Simulation summary

Crystal & Case & Functional & Remark & Transition level above valence band of GaN (+2/+1) [eV] \\
\hline
N vacancy near the interface of Si$_{3}$N$_{4}$ on the polar faces of GaN & 5.1 Å into the amorphous Si3N4 from interface 1, the Ga face, (0001), of GaN against Si3N4 & r2SCAN & one site in one model; one charge is only metastable; the glass itself may hold the carrier; includes a wider rearrangement of the stack; the carrier is trapped on other atoms nearby; the same calculation in HSE06 missed its lab check & 0.16 \\